Cd4SeS3 (space group I4/mmm) / DFT-r2SCAN / density ρ 6.19 g cm⁻³ / energy above the convex hull of competing phases 95 meV/atom / cohesive energy Ec 2.66 eV atom⁻¹
tetragonal Ca3Cu2Al2O5S2 (space group I4/mmm) / DFT-r2SCAN / density ρ 4.21 g cm⁻³ / energy above the convex hull of competing phases 23 meV/atom / cohesive energy Ec 5.46 eV atom⁻¹